1. GaAlSbAs (space group P3m1, trigonal): r2SCAN meta-GGA (remark: doubtful: it includes the strain energy of another functional's geometry) E_mix (ref. GaAlSb2 and GaAlAs2, both P3m1) 19.24 meV per atom
2. Ga2Al2SbAs3 (space group P3m1, trigonal): DFT (PBE) (remark: doubtful: it includes the strain energy of another functional's geometry) E_mix (ref. GaAlSb2 and GaAlAs2, both P3m1) 16.68 meV per atom